First-principles data

GaMn3 (P21/m, no. 11), +0.5% biaxial strain in the (010) plane
functional: PBE
E(ε) − E(0): 0.520 meV per atom
mean biaxial stress (tension positive): 1.581 GPa

NbHf3O8 (Pm-3m, no. 221), at 4.5 GPa
functional: r²SCAN
volume per atom: 10.4 Å³ per atom